With r2SCAN with HSE06 band edges, we obtain for Ca vacancy in Ca3Ga2N4 (space group C2/c) (site 4e at 0 0.1 0.25) an emission width at 300 K (electron capture at charge -1) of 0.45 eV.
Calculations on the N_Se defect in Ga₄HgAs₄Se (space group R3m) with r2SCAN+rVV10 with HSE06 band edges yield a transition level above valence band (0/-1) of 0.02 eV and a transition level below conduction band (0/-1) of 0.96 eV.
With HSE, we obtain for the (100) surface of CuCdVO4 (space group Cmcm) (ending in O over CuCdVO2, from the bulk band edges) an ionization potential of 5.77 eV.
With r2SCAN+rVV10 with HSE06 band edges, we obtain for the v_Cs defect in Nb₄CsBr₁₁ (space group Pmma) (optimal growth conditions for forming the defect) (remark: further charges may be stable) a formation energy with Fermi level in mid gap of 0.62 eV.
Calculations on an Al₄InS₇(100) slab (space group Pmn2₁) (outermost layer InS, subsurface AlS₂, from the bulk band edges) with HSE yield an ionization potential of 6.43 eV.
Calculations on the (010) surface of BaPd (space group Cmcm) (ending in Ba over Pd) with r²SCAN yield a tensile surface stress averaged over directions of 0.8 N/m.
With r2SCAN with HSE06 band edges, we obtain for the P_S defect in LuNaS₂ (space group R-3m) (remark: further charges may be stable) a transition level above valence band (+3/+2) of 0.39 eV, a transition level below conduction band (+3/+2) of 2.89 eV, a transition level above valence band (0/-1) of 1.31 eV and a transition level below conduction band (0/-1) of 1.97 eV.
With r²SCAN, we obtain for the (10-11) surface of Ni3Tl2S2 (space group R-3m) (ending in half a plane of NiTl over S) a work function of 4.56 eV.
With r²SCAN, we obtain for an Au₂SrSi₂(101) slab (space group I4/mmm) (outermost layer a half layer of Sr, subsurface Au) a surface energy of 0.87 J/m².
With r2SCAN+rVV10 with HSE06 band edges, we obtain for the Siᵢ defect in SiSe₂ (space group P2₁/c) a unpaired electrons (charge +2) of 0.00, a unpaired electrons (charge +1) of 1, a unpaired electrons (charge 0) of 0.00, a unpaired electrons (charge -1) of 1 and a unpaired electrons (charge -2) of 0.00.
With r2SCAN+U, we obtain for a random alloy of BaMo0.5Nb0.5O3 (space group Pm-3m) a mean sizes of spin moments in atomic spheres (Nb) of 0.06 μB and a mean sizes of spin moments in atomic spheres (Mo) of 1.48 μB.
Calculations on a Sb₂Se₃(11-2) slab (space group P2₁/c) (outermost layer Se, subsurface Se (out of SbSe), a half layer of Se, Sb (out of SbSe) and Sb) with r2SCAN+rVV10 yield a tensile surface stress averaged over directions of -0.2 N/m.
Calculations on the (100) surface of Pd5SnP (space group P4/mmm) (ending in half a plane of Pd2Sn over Pd3P) with r²SCAN yield a tensile surface stress averaged over directions of 1.3 N/m.
With r²SCAN, we obtain for a RhSi₃P₃(101) slab (space group P2₁) (outermost layer Si, subsurface 2 P) a surface energy of 1.32 J/m².
With HSE, we obtain for As on Ga's site in β-Ga2O3 (space group C2/m) (site 4i at 0.34 0 0.19) (remark: further charges may be stable) a transition level above valence band (+2/0) of 2.91 eV and a transition level below conduction band (+2/0) of 1.30 eV.
Calculations on a Zr₄O(01-12) slab (space group R-3) (outermost layer 2 Zr, subsurface 2 Zr and 2 O and, on the other side, outermost layer 2 Zr, subsurface O) with r²SCAN yield a mean surface energy of 1.98 J/m² and a mean tensile surface stress averaged over directions of 1.7 N/m.
With HSE, we obtain for the Al_C-v_C complex in cubic diamond (C) a net spin moment (charge +1) of 0 μB, a net spin moment (charge 0) of 1 μB, a net spin moment (charge -1) of 2 μB and a net spin moment (charge -2) of 1 μB.
With r2SCAN with HSE06 band edges, we obtain for the v_Ge defect in ordered Sn₀.₈₇₅Ge₀.₁₂₅O₂ (space group Immm) (optimal growth conditions for forming the defect) a formation energy with Fermi level at valence band top (charge -4) of 17.16 eV.
With r²SCAN, we obtain for a Mo₄AlS₈(111) slab (space group F-43m) (outermost layer Al, subsurface S, from the bulk band edges) an ionization potential of 6.00 eV.
With r2SCAN with HSE06 band edges, we obtain for the v_O defect in scheelite-type KIO₄ (Δμ from equilibrium with the host's decomposition products) (remark: further charges may be stable) a formation energy with Fermi level at valence band top (charge +1) of -1.23 eV and a formation energy with Fermi level at valence band top (charge 0) of 0.01 eV.
With r2SCAN with HSE06 band edges, we obtain for the v_S defect in Cu₂CaS₂ (space group P-3m1) a zero phonon line (hole capture at charge -1) of 2.12 eV, a relaxation energy (hole capture at charge -1) of 0.75 eV, a mean phonon energy (hole capture at charge -1) of 14 meV, a lower bound on the Huang Rhys factor (hole capture at charge -1) of 54.7, a classical barrier to nonradiative capture (hole capture at charge -1) of 0.63 eV and an emission peak if radiative (hole capture at charge -1) of 1.38 eV.
With HSE, we obtain for an orthorhombic PbSrO₃(010) slab (outermost layer SrO, subsurface O, from the bulk band edges) an ionization potential of 5.07 eV.
Calculations on Mg vacancy in MgCdTeSe (space group R3m) (in the growth that favours it most) with r2SCAN+rVV10 with HSE06 band edges (remark: further charges may be stable) yield a formation energy with Fermi level in mid gap of 0.80 eV.
With r2SCAN with HSE06 band edges, we obtain for the N_O defect in 2H-InCuO₂ (optimal growth conditions for forming the defect) (remark: further charges may be stable) a formation energy with Fermi level at valence band top (charge 0) of 3.76 eV and a formation energy with Fermi level at valence band top (charge -1) of 4.40 eV.
Calculations on Sc2GeO5 (space group C2/c) with r²SCAN yield an energy above hull of 0.0 meV/atom, a cohesive energy of 6.39 eV/atom and a density of 3.97 g/cm³.
With r²SCAN, we obtain for the (100) surface of LaPd2Al2 (space group P4/nmm) (ending in LaPd2Al2 over LaPd2Al2) a work function of 3.88 eV.
With r²SCAN, we obtain for a chalcopyrite GaAs₀.₅P₀.₅(102) slab (outermost layer Ga₂AsP, subsurface Ga₂AsP, from the bulk band edges) an electron affinity of 3.66 eV.
Calculations on zinc-blende InSb (space group F-43m) with r2SCAN+rVV10 with HSE06 band edges yield a p type limit above valence band of -0.76 eV and a n type limit below conduction band of -0.76 eV.
Calculations on the (105) surface of Ba2Ag2NiO2Se2 (space group I4/mmm) (ending in half a plane of O over Ag, from the bulk band edges) with HSE yield an ionization potential of 4.39 eV.
Calculations on an Ag₂VO₈P₂(010) slab (space group P2₁/c) (outermost layer O, subsurface Ag, from the bulk band edges) with HSE yield an ionization potential of 7.22 eV.
Calculations on N on S's site in wurtzite-stannite Cu2HgGeS4 (space group Pmn21) (site 2a at 0 0.71 0.65) with r2SCAN with HSE06 band edges yield a transition level above valence band (0/-1) of 0.06 eV and a transition level below conduction band (0/-1) of 1.13 eV.
Calculations on the neutral v_Al defect in AlIrTh (space group P-62m) (Al-rich) with r²SCAN yield a unrelaxed formation energy of 2.75 eV and a change of net moment of 0.0 μB.